First-principles data

Crystal, Space group, Case, Theory, Remark, Result
GaP (gallium phosphide), -, "Ga(P), total magnetic moment 1 μB for q = -1 and 0 μB for q = -2", DFT (r2SCAN), such values missed their lab check, emission linewidth at 0 K for electron capture by the -1 charge state 0.18 eV; luminescence band width at 0 K for capture of a hole by the defect with charge -2 0.15 eV
alpha-alumina, -, "As(O), total magnetic moment 1 μB for q = +4 and 0 μB for q = +3", DFT (r2SCAN), it has rearranged away from the named sites; an unsure charge correction; such values missed their lab check, emission linewidth at 0 K for electron capture by the +4 charge state 0.68 eV
hexagonal lanthanum oxide, -, "Sb(La), total spin moment of 0 μB in the +2 charge state and 1 μB in the +1 charge state, with a metastable structure in the +2 charge state", DFT (r2SCAN), one charge is never the lowest (negative U); such values missed their lab check, emission linewidth at 0 K for electron capture by the +2 charge state 0.54 eV
monoclinic HfO2, P21/c, "C on O's site next to Sn on Hf's site, on the O site with 3 Hf neighbours at a mean 2.08 Å, net spin 1 μB at charge +3 and 0 μB at charge +2", hybrid DFT (HSE06), it has rearranged away from the named sites; one charge is never the lowest (negative U); such values missed their lab check, emission linewidth at 0 K for electron capture by the +3 charge state 0.60 eV
diamond cubic Si, Fd-3m, "interstitial N next to interstitial O, net spin 1 μB at charge 0 and 0 μB at charge -1", hybrid DFT (HSE06), one charge is never the lowest (negative U); such values missed their lab check, luminescence band width at 0 K for capture of a hole by the defect with charge -1 0.14 eV
Ge (germanium), -, "P(Ge)–V(Ge) complex, total magnetic moment 0 μB for q = -1 and 1 μB for q = -2", hybrid DFT (HSE06), the spin is unsure; depends on the cell's size; such values missed their lab check, emission linewidth at 0 K for electron capture by the -1 charge state 0.08 eV; luminescence band width at 0 K for capture of a hole by the defect with charge -2 0.04 eV
AlN (aluminum nitride), -, "N(i), total magnetic moment 2 μB for q = +1 and 1 μB for q = 0", DFT (r2SCAN), such values missed their lab check, emission linewidth at 0 K for electron capture by the +1 charge state 0.53 eV
GaAs (gallium arsenide), -, "Ga(As)–H(i) complex, total magnetic moment 0 μB for q = +1 and 1 μB for q = 0", DFT (r2SCAN), the spin is unsure; such values missed their lab check, emission linewidth at 0 K for electron capture by the +1 charge state 0.12 eV
4H-silicon carbide, P63mc, "B(C)–Mg(Si) complex, h site of Si, k site of C, net magnetization 2 μB in the +1 charge state and 1 μB in the 0 charge state, +1 charge state in a metastable structure", hybrid DFT (HSE06), one charge is never the lowest (negative U); such values missed their lab check, emission linewidth at 0 K for electron capture by the +1 charge state 0.35 eV
β-gallium oxide, C2/m, "C(O)–V(O) complex, O sites with 4 Ga ligands, mean bond length 2.01 Å, and 3 Ga ligands, mean bond length 1.87 Å, net spin moment 1 μB when the charge is -1 and 0 μB when it is -2, metastable geometry at charge -1", HISS, one charge is never the lowest (negative U); the host also self-traps holes; such values missed their lab check, luminescence band width at 0 K for capture of a hole by the defect with charge -2 0.52 eV
GaN (gallium nitride), -, "Mn(Ga)–Sn(Ga) complex, total magnetic moment 3 μB for q = +2 and 4 μB for q = +1", HISS, the pair isn't bound at some charges; such values missed their lab check, emission linewidth at 0 K for electron capture by the +2 charge state 0.51 eV
bixbyite indium oxide, Ia-3, "Mo(In)–H(i) complex, indium site having 6 oxygen neighbours, mean distance 2.19 Å, excess of spin-up over spin-down worth 1 μB at charge +3 and 2 μB at charge +2", DD-r2SCAN, a lower electronic state was found; the pair isn't bound at some charges; the host also self-traps holes; such values missed their lab check, luminescence band width at 0 K for capture of a hole by the defect with charge +2 0.50 eV
diamond (carbon), -, "Ge(C)–Mg(C) complex, total magnetic moment 1 μB for q = +1 and 0 μB for q = 0", DD-r2SCAN, it has rearranged away from the named sites; such values missed their lab check, emission linewidth at 0 K for electron capture by the +1 charge state 0.31 eV; luminescence band width at 0 K for capture of a hole by the defect with charge 0 0.16 eV
anatase TiO2, I41/amd, "Zn on Ti's site, net spin 1 μB at charge +1 and 0 μB at charge 0", HISS, the same atoms are lower as another defect; such values missed their lab check, emission linewidth at 0 K for electron capture by the +1 charge state 0.65 eV
cubic yttrium oxide, Ia-3, "Sn(Y), yttrium site having 6 oxygen neighbours, mean distance 2.28 Å, excess of spin-up over spin-down worth 1 μB at charge 0 and 0 μB at charge -1", DD-r2SCAN, one charge is never the lowest (negative U); the host also self-traps holes; such values missed their lab check, luminescence band width at 0 K for capture of a hole by the defect with charge -1 0.57 eV
HfZrO4, Pc, "Rh on Hf's site, net spin 2 μB at charge +1 and 1 μB at charge 0", DD-r2SCAN, such values missed their lab check, emission linewidth at 0 K for electron capture by the +1 charge state 0.50 eV
tetragonal SrTiO3, I4/mcm, "Ag on Ti's site, net spin 1 μB at charge -2 and 0 μB at charge -3", hybrid DFT (HSE06), depends on the cell's size; may include a distortion of the host itself; such values missed their lab check, luminescence band width at 0 K for capture of a hole by the defect with charge -3 0.49 eV
HfSiO4 (hafnium silicate), I41/amd, "Sb(Hf), total magnetic moment 1 μB for q = -4 and 0 μB for q = -5", HISS, one charge is never the lowest (negative U); it has rearranged away from the named sites; an unsure charge correction; such values missed their lab check, luminescence band width at 0 K for capture of a hole by the defect with charge -5 0.57 eV
beta-silicon nitride, P63/m, "V(N)–H(i) complex, N sublattice position coordinated by 3 Si atoms, mean separation 1.74 Å, total spin magnetization 1 μB (charge state -1), 0 μB (charge state -2), metastable state of the -1 defect", hybrid DFT (HSE06), one charge is never the lowest (negative U); such values missed their lab check, emission linewidth at 0 K for electron capture by the -1 charge state 0.61 eV; luminescence band width at 0 K for capture of a hole by the defect with charge -2 0.59 eV
m-zirconia, -, "As(O), O sublattice position coordinated by 3 Zr atoms, mean separation 2.09 Å, total spin magnetization 0 μB (charge state +3), 1 μB (charge state +2), metastable state of the +3 defect", HISS, it has rearranged away from the named sites; one charge is never the lowest (negative U); the host also self-traps holes; such values missed their lab check, luminescence band width at 0 K for capture of a hole by the defect with charge +2 0.42 eV
argutite (germanium dioxide), -, "Tc(Ge), total magnetic moment 3 μB for q = 0 and 2 μB for q = -1", DD-r2SCAN, such values missed their lab check, luminescence band width at 0 K for capture of a hole by the defect with charge -1 0.57 eV